Calculated properties

With optB86b-vdW, we obtain for the Au-Cu compound AuCu$_{2}$ in I4$_{1}$/amd a density of states within about 0.4 eV of the Fermi level of 0.283 states/eV per atom.